Simulation summary

Compound; Symmetry; Method; Lowest optical phonon at the zone centre (negative if imaginary) [cm⁻¹]; Mean electronic relative permittivity; Long-wavelength refractive index (mean over directions)
tetragonal YScIn2N4; P-42m; DFT (r2SCAN); 117.8; 6.404; 2.531